r²SCAN run on KNbO3 (Pm-3m), (211) surface finished: surface energy per unit area = 0.8 J m-2
r²SCAN run on Al2HfP2Se2 (No. 164) finished: elastic shear modulus = 19 GPa, tensile modulus = 46 GPa
r²SCAN run on AlGa2Nb(110) (No. 119) finished: surface energy per unit area = 1.7 J m-2
r²SCAN run on Mg9CaSi10As20 (No. 4) finished: ρ_calc = 3.56 g/cc, E_compound − E_competing phases = 26 meV atom⁻¹, cohesive energy per atom = 3.47 eV/atom
r2SCAN+rVV10 run on NiAs-type TiSb (No. 194) finished: ρ_calc = 6.46 g/cc, E_compound − E_competing phases = -36 meV atom⁻¹, cohesive energy per atom = 4.44 eV/atom, DOS(EF) = 0.76 per eV per atom
r2SCAN+rVV10 run on Al3SbP2(100) (No. 115) finished: surface energy per unit area = 0.9 J m-2
r²SCAN run on Pt3Sm3Ca2 (No. 193) finished: elastic shear modulus = 24 GPa, tensile modulus = 65 GPa
r²SCAN run on Cu3NiW2Ti2Sc (No. 107) finished: enthalpy of formation = -0.2 eV/atom
r²SCAN run on Tl2Nb4O11 (P21/m) finished: magnetization M = 0.0 Bohr magnetons per atom
r²SCAN run on Rh2Tm3Ge2(111) (No. 57) finished: surface energy per unit area = 1.4 J m-2
r2SCAN+rVV10 run on Al5AgTe8 (No. 111) finished: magnetization M = 0.0 Bohr magnetons per atom
r²SCAN run on Zn9Mg34Nd3Ca9Li3 (No. 160) (remark: 4f moments left out; the magnetic order is undecided) finished: maximum local moment m_max = 0.09 μ_B, abs((N_↑ − N_↓)/(N_↑ + N_↓)) at EF = 1 %
GGA-PBEsol run on Be2PdRu (No. 51) finished: mean atomic volume = 11 Å³ per atom
r2SCANh run on Ga26LaAs27 (No. 216) finished: ρ_calc = 5.28 g/cc, E_compound − E_competing phases = 58 meV atom⁻¹
r²SCAN run on NaHfO5As(100) (No. 33) finished: surface energy per unit area = 1.0 J m-2
r²SCAN run on ZrRu2Si (No. 225) finished: magnetization M = 0.0 Bohr magnetons per atom
r2SCAN+rVV10 run on Rb2HgSe2 (C2/m) finished: Debye velocity vD = 1.04 km/s, max. P-wave velocity VP over all directions = 2.75 km/s, minimum sound velocity over all directions = 0.56 km/s, longitudinal acoustic impedance of the polycrystalline aggregate = 8.8 MRayl, minimum lattice thermal conductivity at 300 K (Cahill model) = 0.19 W m⁻¹ K⁻¹
r²SCAN run on vaterite-type SmBO3 (No. 15) finished: enthalpy of formation = -3.3 eV/atom
r²SCAN run on CsAl2Ti2F15 (C2) (remark: with most of the surface rearranged) finished: Wulff-averaged surface energy = 0.40 J m-2, area fraction of the dominant facet family in the Wulff shape = 37 %, ECS flatness = 1.47
r2SCAN+rVV10 run on Rh2ZrScSbTe (No. 115) finished: mean atomic volume = 21 Å³ per atom
HSE run on BiKTeS (No. 14) finished: theoretical band gap = 1.8 eV
r²SCAN run on Ta4Cu3O12(10-11) (No. 161) finished: surface energy per unit area = 1.0 J m-2
r²SCAN run on FeW2B2 (No. 71) finished: ρ_calc = 14.32 g/cc, E_compound − E_competing phases = 17 meV atom⁻¹, cohesive energy per atom = 6.96 eV/atom, DOS(EF) = 0.38 per eV per atom
r²SCAN run on Ga2Cu3Ni6Si (No. 139) finished: magnetization M = 0.0 Bohr magnetons per atom
r2SCAN+rVV10 run on Al7Te10 (No. 155), neutral Al vacancy (VAl), under aluminum-rich conditions finished: ΔEf = 2.1 eV
r²SCAN run on Ge3Se5 (No. 164) finished: bulk modulus = 29 GPa
HSE run on OsSn16Ti7O48 (No. 65) (remark: the magnetic order is undecided) finished: maximum local moment m_max = 1.03 μ_B, magnetization = 0.03 T
HSE run on MgCO3 (Pnma) finished: theoretical lowest direct bandgap = 6.51 eV
r²SCAN run on Sn7Ga16NiO40(101) (No. 25), without spin polarization finished: surface energy per unit area = 1.1 J m-2
r2SCAN+U run on Ti2FeNiO6(1-11) (No. 1), on: cation (remark: with the H2O split) finished: E_ads (H2O, metal/metalloid ion site) = -1.28 eV, cation-site adsorption energy of CO relative to that of H2O = 0.62 eV
r²SCAN run on Ir2GeSi (No. 31) finished: theoretical band gap = 0.0 eV
r2SCAN+rVV10 run on K7CsSi8 (No. 195) finished: ρ_calc = 2.07 g/cc, E_compound − E_competing phases = 5 meV atom⁻¹, cohesive energy per atom = 3.01 eV/atom